{"formula": "trigonal ordered Ba0.25Ca0.75Al2", "sg": "P3m1, trigonal", "case": "Ti_Ca (next to 12 Al, 3 Ba and 1 Ca), 1 of 9 replaced", "xc": "vdW-DF-cx", "remark": "doubtful: it includes the strain energy of another functional's geometry", "substitutional energy [eV]": 1.5}
{"formula": "RbK2LaBr6", "sg": "R3", "case": "Y substituting for La, 1 in 4", "xc": "hybrid DFT (HSE06)", "remark": "doubtful: it includes the strain energy of another functional's geometry", "substitutional energy [eV]": 0.4}
{"formula": "A15 trimolybdenum silicide", "sg": "Pm-3n, cubic", "case": "Ir_Mo, 1 of 24 replaced", "xc": "DFT (r2SCAN)", "substitutional energy [eV]": 0.9}
{"formula": "hexagonal HfZrCS", "sg": "P-6m2, hexagonal", "case": "F_C, 1 of 8 replaced", "xc": "DFT (r2SCAN)", "substitutional energy [eV]": 0.2}
{"formula": "rock-salt zirconium carbide", "sg": "Fm-3m, cubic", "case": "B_C, 1 of 16 replaced", "xc": "DFT (PBEsol)", "substitutional energy [eV]": 1.1}
{"formula": "4Ha-niobium diselenide", "case": "Al_Nb (site 3 of 3), 1 of 12 replaced", "xc": "PET-MAD-S 1.6 (machine-learned potential)", "remark": "doubtful: it includes the strain energy of another functional's geometry", "substitutional energy [eV]": 2.0}
{"formula": "monoclinic Sb2AsS2", "sg": "C2/m, monoclinic", "case": "Ag_Sb (3-fold site), 1 of 12 replaced", "xc": "r2SCAN+rVV10", "substitutional energy [eV]": 1.7}
{"formula": "gamma′-Cu3Al", "case": "Au_Cu (site 2 of 2), 1 of 24 replaced", "xc": "hybrid DFT (HSE06)", "substitutional energy [eV]": -0.2}
{"formula": "NiCu2Al2", "sg": "R3m", "case": "Ga substituting for Al (next to 6 Al and 6 Cu), 1 in 14", "xc": "DFT (r2SCAN)", "substitutional energy [eV]": 0.2}
{"formula": "rhombohedral TaWMoP3", "sg": "R3, rhombohedral", "case": "Ti_Ta, 1 of 4 replaced", "xc": "SevenNet-l3i5 (machine-learned potential)", "substitutional energy [eV]": -0.6}
{"formula": "trigonal MgCd2S3", "sg": "P3m1, trigonal", "case": "Al_Cd (site 4 of 4), 1 of 12 replaced", "xc": "DFT (r2SCAN)", "remark": "doubtful", "substitutional energy [eV]": 0.1}
{"formula": "hexagonal MgMoN2", "sg": "P63/mmc, hexagonal", "case": "Au_Mo, 1 of 8 replaced", "xc": "MACE-MPA-0 (machine-learned potential)", "remark": "doubtful", "substitutional energy [eV]": 5.7}
{"formula": "FeSi", "sg": "Pm-3m", "case": "Au substituting for Fe, 1 in 16", "xc": "SevenNet-l3i5 (machine-learned potential)", "substitutional energy [eV]": 3.9}
{"formula": "stannite Cu2HgSnS4", "case": "Al_Cu, 1 of 8 replaced", "xc": "hybrid DFT (HSE06)", "remark": "doubtful: it includes the strain energy of another functional's geometry", "substitutional energy [eV]": 0.7}
{"formula": "BaSi2", "sg": "R-3m", "case": "Sr substituting for Ba, 1 in 8", "xc": "DFT (PBEsol)", "substitutional energy [eV]": 0.0}
{"formula": "tetragonal Ti4AuZn", "sg": "P4/mmm, tetragonal", "case": "W_Ti (next to 8 Ti and 4 Zn), 1 of 16 replaced", "xc": "PET-OMAD-S (machine-learned potential)", "substitutional energy [eV]": 0.8}
{"formula": "hexagonal TiPo", "sg": "P63/mmc, hexagonal", "case": "Zr_Ti, 1 of 18 replaced", "xc": "DFT (r2SCAN)", "remark": "doubtful: it relaxed to a cell whose proportions differ from the given one's by over 8%", "substitutional energy [eV]": -1.2}
{"formula": "InGaPSb", "sg": "P-4m2", "case": "Ge substituting for Sb (next to 4 Ga), 1 in 8", "xc": "MACE-MPA-0+D3(BJ) (machine-learned potential)", "substitutional energy [eV]": 0.3}
{"formula": "Ta3Nb2Mo2P7", "sg": "P3m1", "case": "Hf substituting for Nb (site 2 of 2), 1 in 6", "xc": "r2SCAN+SOC", "remark": "doubtful: it includes the strain energy of another functional's geometry", "substitutional energy [eV]": -0.2}
{"formula": "LaCuO3", "sg": "Ama2", "case": "Ba substituting for La, 1 in 6", "xc": "MACE-MPA-0 (machine-learned potential)", "substitutional energy [eV]": 4.0}
{"formula": "monoclinic Ag9Cu3Sn4", "sg": "Pm, monoclinic", "case": "Pb_Sn (site 4 of 4), 1 of 8 replaced", "xc": "DFT (r2SCAN)", "substitutional energy [eV]": 0.3}
{"formula": "monoclinic Bi2Se3O10", "sg": "C2/c, monoclinic", "case": "In_Se (4-fold site), 1 of 6 replaced", "xc": "MS1", "remark": "doubtful: it includes the strain energy of another functional's geometry", "substitutional energy [eV]": 1.6}
{"formula": "tetragonal VPd2Ag", "sg": "P4/mmm, tetragonal", "case": "Pt_Pd, 1 of 16 replaced", "xc": "rVV10", "remark": "doubtful: it includes the strain energy of another functional's geometry", "substitutional energy [eV]": -0.4}
{"formula": "orthorhombic ordered Cd0.5Zn0.5O", "sg": "Cmmm, orthorhombic", "case": "In_Cd, 1 of 8 replaced", "xc": "r2SCAN+SOC", "substitutional energy [eV]": -0.8}